First-principles data

Compound	Symmetry	System	Functional	Remark	Result
ordered Ta0.6Nb0.4C (0 1 0) surface	Immm, no. 71	8.9 Å thick film	optPBE-vdW	doubtful: it includes the strain energy of another functional's geometry	E_surf 1.69 J/m^2
K3Cu3As2	R-3m, no. 166	-	SCAN0	-	calculated maximum bandgap in the neighbourhood of the Fermi energy 2.847 eV; calculated energy separation between the highest filled and lowest empty states 2.847 eV
Sn2Si5Ge7	P1	C substituting for Ge (site 2 of 7), 1 in 14	HSE06	-	calculated maximum bandgap in the neighbourhood of the Fermi energy 0.802 eV; calculated energy separation between the highest filled and lowest empty states 0.802 eV
CuAgAl2S2Te2	P1	-	PBEsol	-	me* 0.15 m_e